We ran DFT (r2SCAN) on a (100) slab of tetragonal GaNO<sub>4</sub> (I-4) (9.1 Å film) and found that its ionization potential is 8.10 eV.